Computed values

At the LDA level, the neutral point defect Be_i in RbBe4As3 (space group P4/mmm) (64 atoms per supercell, pure elements as reference) (remark: doubtful: it includes the strain energy of another functional's geometry) shows a defect formation enthalpy ΔH_f of 2.8 eV.
At the optPBE-vdW level, the neutral point defect Sb_Cu in Zr5CuSb3 (space group P6_3/mcm) (36 atoms per supercell, pure elements as reference) (remark: doubtful: it includes the strain energy of another functional's geometry) shows a defect formation enthalpy ΔH_f of -0.2 eV.
According to PBEsol, a neutral Zn vacancy (14-fold site) in Rh2AgZn3 (space group Cmmm) (24-atom cell, from the pure elements) has a defect formation enthalpy ΔH_f of 2.4 eV.
According to HSE06, the neutral point defect Al_Mg in MgInAl (space group I4mm) (27 atoms per supercell, pure elements as reference) (remark: doubtful: it includes the strain energy of another functional's geometry) has a defect formation enthalpy ΔH_f of 0.4 eV.
At the HSE06 level, the neutral point defect V_Pt in Ti3PtC2 (space group P6_3/mmc) (48 atoms per supercell, pure elements as reference) (remark: doubtful: it includes the strain energy of another functional's geometry) shows a defect formation enthalpy ΔH_f of 2.7 eV.
At the HSE06 level, the neutral point defect V_S (site 1 of 4) in HgZn2S3 (space group R3) (24 atoms per supercell, pure elements as reference) (remark: doubtful: it includes the strain energy of another functional's geometry) shows a defect formation enthalpy ΔH_f of 1.8 eV.
According to PBEsol, the neutral point defect V_Ir in BaIr4Ge6 (space group I-42m) (33 atoms per supercell, pure elements as reference) has a defect formation enthalpy ΔH_f of 2.0 eV.
According to PBEsol, the neutral point defect V_Ga (9-fold site) in Sr2IrGa2 (space group C2/m) (30 atoms per supercell, pure elements as reference) has a defect formation enthalpy ΔH_f of 1.3 eV.
At the N12 level, the neutral point defect V_Si (site 5 of 5) in Sn2Si5CGe6 (space group P1) (28 atoms per supercell, pure elements as reference) (remark: doubtful: it includes the strain energy of another functional's geometry) shows a defect formation enthalpy ΔH_f of 0.8 eV.
At the r²SCAN level, the neutral point defect V_Ca in CaLaAl2Si2 (space group P-3m1) (24 atoms per supercell, pure elements as reference) shows a defect formation enthalpy ΔH_f of 2.9 eV.
At the HSE06 level, the neutral point defect Sc_Ba in BaSc2Pt2 (space group I4/mmm) (25 atoms per supercell, pure elements as reference) (remark: doubtful: it includes the strain energy of another functional's geometry) shows a defect formation enthalpy ΔH_f of 0.5 eV.
At the r²SCAN level, the neutral point defect Cs_K in Cs2KInBr4 (space group P2/m) (32 atoms per supercell, pure elements as reference) (remark: doubtful: it includes the strain energy of another functional's geometry) shows a defect formation enthalpy ΔH_f of 0.1 eV.
According to PBEsol, the neutral point defect V_Ni (next to 2 Pt and 6 Sn) in Pt2Ni3Sn4 (space group P3m1) (36 atoms per supercell, pure elements as reference) has a defect formation enthalpy ΔH_f of 1.0 eV.
At the PET-OMat-S (machine-learned potential) level, the neutral point defect V_Al in Mn2AlSi (space group P4/mmm) (32 atoms per supercell, pure elements as reference) shows a defect formation enthalpy ΔH_f of 2.2 eV.
According to optB88-vdW, a neutral In vacancy (4-fold site) in Sr2Ag4In3Al (space group P-4m2) (30-atom cell, from the pure elements) (remark: doubtful: it includes the strain energy of another functional's geometry) has a defect formation enthalpy ΔH_f of 0.6 eV.
At the r²SCAN level, the neutral point defect V_Ir in Y2Ir3Rh (space group R-3m) (24 atoms per supercell, pure elements as reference) shows a defect formation enthalpy ΔH_f of 2.5 eV.
At the PBEsol level, the neutral point defect Ge_Ti in Ti2CGe (space group R-3m) (28 atoms per supercell, pure elements as reference) shows a defect formation enthalpy ΔH_f of 3.7 eV.
According to PBEsol, a neutral S interstitial in Mg2STe (space group R3m) (64-atom cell, from the pure elements) has a defect formation enthalpy ΔH_f of 0.2 eV.
At the r²SCAN level, the neutral point defect V_Cd (site 1 of 5) in Cd5ZnS3Se3 (space group Pm) (24 atoms per supercell, pure elements as reference) shows a defect formation enthalpy ΔH_f of 4.1 eV.
At the rev-vdW-DF2 level, the neutral point defect V_Ba in BaSrGe2 (space group Pmc2_1) (32 atoms per supercell, pure elements as reference) (remark: doubtful: it includes the strain energy of another functional's geometry) shows a defect formation enthalpy ΔH_f of 2.2 eV.
At the r²SCAN level, a neutral Ni vacancy (next to 8 Co, 2 Cu and 2 Ni) in Co6Ni3Cu (space group Amm2) (30-atom cell, from the pure elements) shows a defect formation enthalpy ΔH_f of 1.7 eV.
According to r²SCAN, a neutral Bi interstitial in Sr2AuBiO6 (space group C2/m) (50-atom cell, from the pure elements) has a defect formation enthalpy ΔH_f of 2.0 eV.
According to r²SCAN+D3(BJ)-ATM, the neutral point defect v_V in VSbO5 (space group C2/c) (28 atoms per supercell, pure elements as reference) (remark: doubtful: it includes the strain energy of another functional's geometry) has a defect formation enthalpy ΔH_f of 13.7 eV.
According to r²SCAN, the neutral point defect Y_Pd in Y3Pd3Ag2 (space group P6_3/mcm) (32 atoms per supercell, pure elements as reference) has a defect formation enthalpy ΔH_f of 2.1 eV.